Within r2SCAN+rVV10, the reaction Hf-O + HF → Hf-F + H-O of one molecule with one Hf-O bond in amorphous HfO2 network (at one 2.17 Å bond picked as typical, with the attacked Hf bonded to 7 O, and the leaving O to 4 Hf at angles of 101°, 106° and 130° to the bond, in the product) (remark: a learned potential made the glass; other bonds change too; the molecule splits at another bond first; the attacked bond doesn't fully break) is found to have a Bader charge of the attacked Hf of 2.70 e, a Bader charge of the leaving O of -1.32 e, a Bader charge of the molecule's F of -0.76 e and a Bader charge of the transferred H of 0.64 e. The reaction Hf-O + H2O → Hf-OH + H-O of one molecule with one Hf-O bond in amorphous HfSiO4 network (at one 2.24 Å bond picked as typical, with the attacked Hf bonded to 6 O, and the leaving O to 1 Si and 2 Hf at angles of 104° and 127° to the bond, in the product) was studied in r2SCAN+rVV10 (remark: a learned potential made the glass; other bonds change too; the attacked bond doesn't fully break), where its Bader charge of the attacked Hf equals 2.66 e, its Bader charge of the leaving O equals -1.48 e, its Bader charge of the molecule's O equals -1.31 e and its Bader charge of the transferred H equals 0.69 e. The reaction Hf-N + H2O → Hf-OH + H-N of one molecule with one Hf-N bond in amorphous Hf2Si2O5N2 network (at one 2.08 Å bond picked as typical, with the attacked Hf bonded to 5 O and 2 N, and the leaving N to 1 Si and 2 Hf at angles of 106° and 122° to the bond, at the transition state) was studied in r2SCAN+rVV10 (remark: a learned potential made the glass; other bonds change too; the attacked bond doesn't fully break), where its Bader charge of the attacked Hf equals 2.54 e, its Bader charge of the leaving N equals -1.92 e, its Bader charge of the molecule's O equals -1.31 e and its Bader charge of the transferred H equals 0.54 e. The reaction Hf-O + H2O → Hf-OH + H-O of one molecule with one Hf-O bond in amorphous HfAl2O5 (at one 2.07 Å bond picked for a low transition state, with the attacked Hf bonded to 7 O, and the leaving O to 2 Al and 1 Hf at angles of 103° and 104° to the bond, at the transition state) was studied in r2SCAN+rVV10 (remark: a learned potential made the glass; other bonds change too; the attacked bond doesn't fully break), where its Bader charge of the attacked Hf equals 2.61 e, its Bader charge of the leaving O equals -1.41 e, its Bader charge of the molecule's O equals -1.34 e and its Bader charge of the transferred H equals 0.64 e.